| Formula | Symmetry | Case | Functional | Remark | Result |
|---|---|---|---|---|---|
| hexagonal AlTa2C | P6_3/mmc | Ge_i diffusion | r2SCAN meta-GGA | - | m_Ge, lowest-energy state 0 Bohr magnetons; relaxation volume in the lowest-energy state 11.9 Å3; d_min(Ge-Al) in the lowest-energy configuration 2.35 Å; d_min(Ge-Ta) in the lowest-energy configuration 2.79 Å |
| Ga2O3 (amorphous) | - | reaction Ga-O + HF → Ga-F + H-O of one molecule with one Ga-O bond, at one 1.84 Å bond picked for a low transition state, with the attacked Ga bonded to 4 O, and the leaving O to 3 Ga at angles of 94° and 118° to the bond | r2SCAN on r2SCAN+rVV10 geometries | not checked against measurements; a learned potential made the glass; the search is unsure in glasses with a metal | E(pre-reaction complex) − E(empty glass) − E(free molecule) -0.31 eV |
| baddeleyite (ZrO2) | - | Nb–Sc defect pair (Nb_Zr–Sc_Zr), in its lowest form at each charge | DD-r2SCAN | not checked against measurements | acceptor ionization energy (0/-) 4.40 eV; pressure coefficient of the (0/-1) charge transition level with respect to the valence band edge 23 meV/GPa; pressure derivative of the (0/-1) level depth below the conduction-band minimum -21 meV/GPa |
| aqueous conversion of [Bi(CH3N5)(OH)2(H2O)3]⁺ (distorted octahedral, singlet, ligand bound by 1 ring N, protonated at ring N) to [Bi(CH3N5)(OH)2(H2O)]⁺ (seesaw, singlet, ligand bound by 1 ring N, protonated at ring N) | - | balanced by liquid water; ligand, in any protonation state: 5-aminotetrazolate | r2SCAN-D4/SMD//B3LYP-D4 with no outer waters | not checked against measurements | ΔG° at 25 °C -13.8 kJ/mol |
| the gas-phase protolysis MoOCl3 + (CH3)2NNH2 → MoO(CH3N(CH3)NH)Cl2 + HCl | - | - | transition-state theory with Eckart tunneling on ωB97M-V//ωB97X-D3(BJ) | this method missed its lab check on rates; overstated, as the saddle lies below the reactants | log₁₀[k∞(100 °C)/(cm³ molec⁻¹ s⁻¹)] -13.1; log₁₀[k∞(200 °C)/(cm³ molec⁻¹ s⁻¹)] -13.8; log₁₀[k∞(300 °C)/(cm³ molec⁻¹ s⁻¹)] -14.1; log₁₀[k∞(400 °C)/(cm³ molec⁻¹ s⁻¹)] -14.4 |
| a free-standing (-111) film of 6 cation layers cut from monoclinic (P21/c) HfO2 | - | with 2 H2O taken up on each face, doped with 1 Ti for Hf per 44 Å² cell, dopants in the second cation layer | LDA on r2SCAN+rVV10 geometries | not checked against measurements; sensitive to the arrangement of H | doping-induced change in the vacuum level difference (dopant-side surface minus opposite surface) 0.20 eV |
| SiF4 adsorbed on bare hexagonal La2O3(0001) | - | coverage 0.83 per nm², intact | ωB97M-V//r2SCAN+rVV10 | not checked against measurements | adsorption energy, defined as E(adsorbate/surface) − E(surface) − E(free adsorbate) -1.98 eV |
| the aqueous cleavage of the Si-Si bond of Si(SiH3)F2-SiH3 (a cluster model of silicon) by water | - | 1 further explicit water, in pure water, direct path with no adduct | r2SCAN-D4/SMD//B3LYP-D4 | this method missed its lab check; the change with temperature is unreliable | log10 of the Eyring rate constant per bond (s⁻¹) in pure water at 80 °C -3.4; log10 of the Eyring rate constant per bond (s⁻¹) in pure water at 160 °C -1.7 |
| SiHCl3/TaSi2(10-12) (Si termination, CH3 precoverage 7.9 nm⁻²) | - | 1.53 nm² cell | rev-vdW-DF2 | this method missed its lab check on clean surfaces; the surface itself rearranges; an adsorbed state may be short-lived; the layer has a lower arrangement that the search missed | shift in adsorption energy vs. the clean surface (positive if weaker) 0.03 eV |
| ZnTe:Sb (F-43m, N_Sb = 5.6×10²⁰ cm⁻³, 3.12% of Te sites) | - | periodic array of neutral dopants, at the undoped r2SCAN+rVV10 lattice, no spin-orbit coupling | TASK on r2SCAN geometries | not checked against measurements | shift caused by doping in the lowest of the levels split from the top of the valence band -0.491 eV; spectral weight w of the lowest-lying state split from the VB edge 13 %; doping shift ΔEv of the second-lowest-energy component of the split VB edge 0.161 eV; VBM spectral weight (second split component from the bottom) 86 % |
| Zn_Al near the a-Al2O3/a-InGa3Zn2O8 interface | - | 2.0 Å into the amorphous Al2O3 from interface 2, at a site bonded to 4 O | HSE06 hybrid DFT | one site in one model; a metastable level; this method missed its lab check | Et − Ev (0/-1), a-InGa3Zn2O8 1.54 eV; Ec − E(0/-1), amorphous InGa3Zn2O8 1.32 eV; Et − Ev (0/-1), a-Al2O3 1.20 eV; Ec − E(0/-1), amorphous Al2O3 4.23 eV |
| amorphous Ga-Zn mixed oxide with a molar Ga-to-Zn ratio of 1:1 | - | O atom (of a hydroxyl; neighbours Zn at 2.00 Å (which has 5 O), Zn at 2.03 Å (4 O), Zn at 2.04 Å (3 O); H at 0.996 Å; 1.0 Å from the defect) at interstitial H (charge -1; as a hydroxyl; nearest metals Zn at 2.2 Å, Ga at 2.5 Å, Zn at 2.5 Å, Zn at 2.7 Å and Ga at 3.0 Å) | r2SCAN ΔSCF | a learned potential made the glass; metals trap two of the electrons; without the cell's charged background, about 0.2 eV higher per unit of positive charge | O 1s core-level binding energy shift relative to the O average in the defect-free film 0.04 eV |
| gaseous Co(CO)(NO)(NMe3) | - | name: carbonyl(nitrosyl)(trimethylamine)cobalt | binary-encounter-Bethe (BEB) theory on Hartree-Fock orbitals with an ωB97M-V threshold | not checked against measurements; its ionization threshold is unsure; spin-contaminated | maximum total electron-impact ionization cross section 17.8 Å²; electron energy at the ionization cross section maximum 95 eV |
| reaction Si3H8* → SiH3SiHSiH3* + H* on Si-terminated PtSi(011) (axes b < a < c) precovered with 4.4 PF3 per nm² | - | 1.58 nm² cell | rev-vdW-DF2 | this method missed its lab check on clean surfaces' barriers; the layer has a lower arrangement that the search missed; the search may have missed a lower arrangement of the layer | Ea from the adsorbed reactant 0.26 eV; apparent activation energy relative to the gas-phase reactant -0.25 eV; ΔΔE_TS (covered − clean, each vs. gas phase) 0.08 eV |
| the gas-phase dissociative ionization e⁻ + MoCpH(CO) → MoCpH⁺ + CO + 2 e⁻ | - | - | CCSD(T)//ωB97X-D3(BJ) | not checked against measurements; some of this molecule's thresholds have a large triples correction | 0 K thermochemical threshold energy 8.26 eV |
| rutile TiO2 supercell (12 formula units) with 2 Zn and 4 Ta substituting for Ti atoms | - | lowest arrangement found, stress-free, space group Cmmm, the ideal rutile cell's axes a ≤ b, single domain at 0 K and fixed strain | r2SCAN+rVV10 with PBEsol's Born charges and ε∞ | this method missed its lab check; undoped rutile TiO2 comes out much too soft | large-signal εr (E ∥ b, ±1 MV/cm) 116; electric-field-induced polarisation in the b direction under 1 MV/cm 10.20 μC/cm²; stored energy density ∫E dP from 0 to 1 MV/cm along b 4.76 J/cm³ |
| monoclinic HfO2 | P2_1/c | C–Si defect pair (C_O–Si_Hf), on the O site with 3 Hf neighbours at a mean 2.08 Å, net spin 1 μB at charge +3 and 0 μB at charge +2 | HISS | it has rearranged away from the named sites | mass-weighted atomic displacement between the relaxed +3 and +2 charge states 2.80 amu^½ Å; largest atomic displacement between the +3 and +2 charge states 0.25 Å |
| reaction Ir(C2H4)2(acac)* → Ir(C2H4)(acac)* + C2H4* on Ir(100) | - | acac: acetylacetonate | harmonic transition-state theory on r2SCAN+rVV10//rev-vdW-DF2 | the same calculation in rev-vdW-DF2 missed its lab check on barriers; it probably has a faster way to split | log10(kf/s⁻¹) at 200 °C 11.3; log10(kf/s⁻¹) at 300 °C 11.7; log10(kf/s⁻¹) at 400 °C 12.0; log10 kb (s⁻¹ per site, unit coverages) at 300 °C -0.4; reactive sticking coefficient at 300 °C (log10) 0.0 |
| 6-atom Pd cluster on the bare NiAl(110) surface | - | lowest form found, unreacted with the surface | RPBE | the same calculation in r2SCAN+rVV10 missed its lab check; a larger cell may hold a lower, longer shape | binding energy per atom relative to isolated adatoms (positive = bound) 0.10 eV; E_(N−1) + E1 − EN (adsorbed clusters and isolated adatom) 0.08 eV; cluster binding energy per atom with respect to atoms in vacuum (> 0 if bound) 3.29 eV; energy to split into supported clusters of 4 and 2 atoms 0.13 eV; energy to split into supported clusters of 3 and 3 atoms 0.24 eV |
| monoclinic Hf0.5Zr0.5O2 (P21/c) alloyed with La and P at 6.25% and 6.25% of the metal sites, respectively | - | stress-free, one quasi-random Hf14Zr14La2P2O64 cell | DFT-LDA | not checked against measurements; the polar phase is strongly distorted; a more distorted form of the stress-free polar phase is lower | relative energy with respect to the ferroelectric Pca2_1 phase -50.8 meV per formula unit |
| slab of orthorhombic Hf0.5Zr0.5O2 between the (001) faces of two tungsten electrodes, with a further 6.0 O atoms per square nanometre | - | added C atom (bonded to 4 W at 1.92 to 2.17 Å; in the electrode's outer plane that the polarization points towards) at C on O's site (in the electrode's outer plane that the polarization points towards) in a stack | PBEsol ΔSCF on r2SCAN geometries | atoms' shifts narrowly missed their lab check; one small model of the interface; the stack has a lower, rebuilt form; atoms move off their sites; the oxide's binding energies are probably too high | C 1s core-electron binding energy (CEBE) from the Fermi level, with one-line calibration to experiment 283.08 eV |
| amorphous Ga-Zn mixed oxide with a molar Ga-to-Zn ratio of 1:5 | - | O atom (neighbours Zn at 1.95 Å (which has 4 O), Zn at 1.97 Å (4 O), Zn at 2.00 Å (4 O), Zn at 2.14 Å (4 O)), defect-free, quenched sample 5, 1 eV broadening, energy scale calibrated to ZnO's measured peak | r2SCAN with a full core hole | not checked against measurements; a learned potential made the glass | O K-edge absorption cross section at the 1st of 4 peaks 1.01 Mb; σ_peak (O K-edge, 2nd of 4 peaks) 0.87 Mb; O K-edge absorption cross section at the 3rd of 4 peaks 0.59 Mb; photoabsorption cross-section σ at O K-edge peak 4 of 4 0.57 Mb |
| tetragonal ordered In0.5Al0.5P | P-4m2 | Cr interstitial (Cr_i) | r2SCAN with HSE06 band edges | a lower state may be missing; a further charge may be stable | lowest stable charge state 0.00 e |
| surface reaction Mo(N(CH3)2)4(a) → Mo(CH3NCH2)(N(CH3)2)3(a) + H(a) on Mo(321) with a preadsorbed NH density of 10.8 nm⁻² | - | 1.67 nm² cell | rev-vdW-DF2 | - | C–H distance in the transition state, breaking bond 1.53 Å; absolute value of the transition-state imaginary frequency, frozen slab 1011 1/cm; net charge on the adsorbate at the saddle point (Bader partitioning) -0.29 e; zero-point energy correction to the forward activation energy -0.14 eV |